First-principles data

Calculations on C2H6(ads) → 2 CH3(ads) on PtSi(011) (Si termination, cell axes b < a < c) with harmonic transition-state theory on rev-vdW-DF2 (remark: this method missed its lab check on barriers) yield a log10(kf/s⁻¹) at 200 °C of -7.2, a log10(kf/s⁻¹) at 300 °C of -3.8, a log10(kf/s⁻¹) at 400 °C of -1.3, a log10 kb (s⁻¹ per site, unit coverages) at 300 °C of -17.1 and a log10 of the fraction of gas-phase collisions with the surface that lead to reaction at 300 °C of -15.7.

With HSE06 ΔSCF, we obtain for an O atom (bonded to 2 Hf at 2.11 to 2.23 Å and 2 Zr at 2.13 to 2.22 Å; 2.4 Å from the defect's centre; 5.0 Å into the orthorhombic Hf0.5Zr0.5O2 from the interface) at an O vacancy (charge -2; 5.7 Å into the orthorhombic Hf0.5Zr0.5O2 from the interface) in a stack of interface model of orthorhombic Hf0.5Zr0.5O2(100) on a-SiO2 (remark: atoms' shifts narrowly missed their lab check; one small model of the interface; the alloy is an ordered stand-in) an O 1s BE shift vs. the same atom without the defect of -0.28 eV.

With PBE0-D3(BJ)//ωB97X-D3(BJ), we obtain for gaseous LaH2(NH2) (name: amidodihydridolanthanum) (remark: not checked against measurements) a vertical IP of 8.31 eV, an adiabatic ionization energy (rearranged cation) of 6.33 eV, a VEA of 0.54 eV, an electron affinity (adiabatic) of 0.62 eV and a VDE (anion) of 0.72 eV.

Calculations on the aqueous cleavage of the Ge-Ge bond of GeHF2-GeH3 (a cluster model of germanium) by HF2⁻ (3 further explicit waters, etchant at 1 mol/L, an alternative to the lowest path found, associative path) with ωB97M-V/SMD//B3LYP-D4 (remark: this method missed its lab check; rough, as a constrained structure stands in for a saddle; ωB97M-V's barriers for Ge and SiGe are far above those from measured etch rates) yield a Gibbs free energy barrier at 25 °C (largest rise from the reactants or any preceding minimum) of 135.3 kJ mol⁻¹.

Calculations on bis(acetylacetonato)dicarbonylruthenium adsorbed on amorphous MoO3 with 4.1 OH per nm² (a model of molybdenum's native oxide) (1.46 nm² cell, gas at 10 Pa) with transition-state theory on r²SCAN+rVV10 (remark: not checked against measurements; one patch of a glass that a learned potential made) yield a log₁₀ of the equilibrium fractional surface coverage of the undissociated molecule at 250 °C, reactions excluded of -4.5.

Calculations on a C atom (in a molecule with no bond to the surface; bonded to 2 H, N and C) of intact adsorbed (3-aminopropyl)triethoxysilane on amorphous SiO2 with 4.1 OH per nm² (coverage 0.69 per nm²) with HSE06 ΔSCF on r²SCAN+rVV10 geometries (remark: its lab check passed, but had no case like this; one small patch, and a learned potential made the glass; the surface is metastable, as it has a lower form) yield a C 1s binding energy (referenced to the vacuum level of the adsorbate-free surface, calibrated to one measured line) of 291.43 eV.

Calculations on the reaction Si-CH3 + NH3 → Si-NH2 + CH4 of one molecule with one Si-CH3 bond in porous organosilicate glass (SiCOH) with a CH3:Si ratio of 2:3 (Si27C18O45H54 model) (single typical site: bond length 1.84 Å, Si under attack with 3 O and 1 C neighbors, departing C with 3 H and 1 Si neighbors and angles to the bond of 111°, 111° and 112°) with r²SCAN+rVV10 (remark: this method missed its lab check on reaction energies; the glass is a bond-switching model) yield an overall reaction energy from the separated molecule and glass to the reacted glass and gaseous by-product (negative if exothermic) of -0.68 eV.

With optB88-vdW//rev-vdW-DF2, we obtain for the reaction SiI4* → SiI3* + I* on Si-terminated ZrSi2(021) (axes c < a < b) (remark: not checked against measurements) a ΔE of reaction with adsorbates at infinite separation of -1.13 eV.

With hybrid DFT (HSE06), we obtain for Ir substituting for Si (IrSi) in β-Si3N4 (total spin moment of 2 μB in the -1 charge state and 1 μB in the -2 charge state) (remark: the spin is unsure) an offset ΔQ of the potential energy curve minima for charge states -1 and -2 of 3.53 amu^½ Å and a maximum ionic displacement between the -1 and -2 charge states of 0.31 Å.

With r²SCAN+rVV10, we obtain for a free-standing (111) film of 5 cation layers cut from monoclinic (P21/c) HfO2 (2×1 cell, bare) (remark: not checked against measurements) an eff. coordination no., cation layer 1 from the surface, avg. of both faces of 5.6, an eff. coordination no., cation layer 2 from the surface, avg. of both faces of 6.7 and an eff. coordination no., cation layer 3 from the surface, avg. of both faces of 6.7.

Calculations on an O atom (bonded to 1 In and 3 Zn; 3.93 Å from the defect) at an O vacancy (charge +2; the missing O was bonded to 4 Zn; nearest metals Zn at 2.1 Å, Zn at 2.5 Å, Zn at 2.6 Å, Zn at 2.7 Å and Zn at 3.7 Å) in amorphous In-Zn oxide (In:Zn = 1:5) with HSE06 on r²SCAN geometries (remark: such values missed their lab check; a learned potential made the glass; includes a lasting rearrangement of the glass) yield a C_Q (e²qQ/h) of ¹⁷O of 5.91 MHz.

With hybrid DFT (HSE06), we obtain for the O-site F dopant in a-In2O3 (mean over 10 sites with 3 In around the defect's anion, Fermi level at the conduction band minimum, against ½F2 and ½O2) (remark: a learned potential made the glass; not checked against measurements; some sites trap no further electrons) an energy of formation for charge state +1 of -1.58 eV.

Calculations on gaseous RuOCl2⁺ (cation of: dichlorooxoruthenium) with ωB97M-V//ωB97X-D3(BJ) yield a ground-state multiplicity of 2.

With ωB97X-D3(BJ), we obtain for MoO2I2 + HCl → MoO(OH)ClI2 (addition, gas phase) a ΔS of reaction at 1 bar and 298 K of -135.5 J/(mol K) and a change in zero-point energy on reaction of 13.0 kJ mol⁻¹.

Calculations on ABC-type thermal ALD of Ir on Ir(211) (A = Ir(CH2CHCH2)3, B = O2, C = H2) (doses: 10 Pa for 2 s then 100 Pa for 10 s then 100 Pa for 10 s, with 5 s purges) with a mean-field microkinetic model on rev-vdW-DF2 (worse than guessing on published processes) (remark: this model missed its lab check; every site acts as a step edge in the model; the precursor already loosens a ligand as it lands; the model has no sink for the precursor's carbon, so any that stays limits growth; self-limited growth; growth that counts as self-limited may still rise with the dose) yield a net growth per cycle (GPC) of Ir at 300 °C of 13 atoms/nm².

Calculations on Be substituting for Zn (BeZn) in ZnInGaO4 in R3m, #160 (modeled as ordered, uncharged defect) with DFT (PBEsol) yield a distance between Be and its nearest O neighbour of 1.72 Å, a radial force constant of the shortest Be–O pair of 2.1 eV/Å², an interatomic distance r between Be and its 2nd–4th closest O atoms of 1.75 Å, a Be–O stretching force constant for the 2nd to 4th nearest O atoms of 1.1 eV/Å², an interatomic distance r(Be–O) to the 5th closest O atom of 2.76 Å and a k_stretch(Be–O) for the 5th nearest O of -0.9 eV/Å².

Calculations on the Mo/o-Hf0.5Zr0.5O2/Mo stack in short circuit ((001)-oriented Pca2_1 film, (110)-oriented metal) (8 cation planes thick, ordered alloy, bcc Mo strained to fit the film, abrupt single-domain model, polarization counted from cubic fluorite, with 1/6 O removed for each outermost cation at its top interface, polarized away from the top interface) with RPBE on r²SCAN+rVV10 geometries (remark: not checked against measurements; includes any change in the interface's reconstruction) yield an energy relative to the stoichiometric interface (O2 reference at 0 K, uncorrected) of 3.61 eV per O removed.

Calculations on a surface Ru atom (bonded to H, O and 9 Ru, and to B of the adsorbate; 1.0 Å below the adsorbate-free surface's top heavy atom) beside intact adsorbed BH3 on Ru(0001), with a quarter layer of O in hcp hollows (2×2) (coverage 0.99 per nm²) with RPBE ΔSCF on r²SCAN+rVV10 geometries (remark: its lab check passed, but had no case like this; at best metastable, as a reacted form is lower) yield a Ru 3d5/2 core-level binding energy relative to EF (calibrated against one experimental peak) of 280.24 eV and a XPS chemical shift of Ru 3d5/2 from the substrate component of 0.25 eV.

Calculations on a C dangling bond (backed by three Si) near the interface of nitrided SiO2 on the polar faces of 4H-SiC (1.0 Å into the 4H-SiC from interface 2, the C face, (000-1), of 4H-SiC against nitrided SiO2) with hybrid DFT (HSE06) (remark: one site in one model) yield a total spin moment in charge state +1 of 0.00 μ_B, a shortest bond length of the C atom, to Si, charge state +1 of 1.875 Å and a q_IAO(C), charge state +1 of -0.56 e.

With ωB97M-V//ωB97X-D3(BJ), we obtain for the gas-phase dissociative ionization e⁻ + SiH3(dmae) → SiH3 + dmae⁺ (rearranged) + 2 e⁻ (dmae: 2-dimethylaminoethoxo) (remark: not checked against measurements) a reaction threshold energy from thermochemistry at 0 K of 9.59 eV.

Calculations on perovskite BaCeO3 (stress-free, space group Pnma, pseudocubic axes a ≤ b ≤ c) with DFT (PBEsol) (remark: the same calculation in PBEsol on the r2SCAN+rVV10 structure missed its lab check) yield an electronic dielectric constant along a of 5.41, an ε^∞_bb of 5.47 and an optical permittivity ε∞ along c of 5.47.

Calculations on the reaction Al(CH3CH(CH2)CH3)2(CH3)* → Al(CH3CH(CH2)CH3)2* + CH3* on Al-terminated Al3Ta(110) with rev-vdW-DF2 (remark: this method missed its lab check) yield a saddle-point energy with respect to the gaseous reactant of -1.01 eV.

Calculations on the gas-phase reaction PH2(OMe) → PH2 + OMe with PBE0-D3(BJ) yield a r(P-O), leaving ligand, reactant geometry of 1.635 Å, a summed Wiberg-Mayer bond order to the departing ligand of 0.86, a relaxed bond force constant k_relaxed for the bond that dissociates of 438 N/m, a QTAIM charge of the leaving ligand in the reactant of -0.76 e and a vertical bond dissociation energy, electronic energy only of 338 kJ mol⁻¹.

Calculations on an In atom (neighbours O at 2.02, 2.15, 2.23 and 2.45 Å; nearest metal In at 3.21 Å; 1.73 Å from the defect) with the most spin in its sphere at an O vacancy (charge +1; the missing O was bonded to 2 In, 1 Ga and 1 Zn; nearest metals In at 1.7 Å, In at 1.9 Å, Ga at 2.2 Å, Zn at 3.0 Å and Ga at 3.4 Å) in amorphous oxide with a metal composition of In:Ga:Zn = 3:1:2 with DFT (r2SCAN) (remark: a learned potential made the glass; it may ionize in a larger cell; this form is never the stable one in HSE06) yield a s-orbital spin population in the atom's PAW sphere of 0.099 electrons, a p component of the local spin magnetization in the PAW sphere of 0.064 electrons and an atomic d spin population ρd within the PAW radius of 0.007 electrons.